First-principles data

crystal, symmetry, functional, density [g/cm^3], formation energy with respect to competing phases [meV/atom]
triclinic IrSn6Ga23O48, P1, r²SCANh, 6.07, 38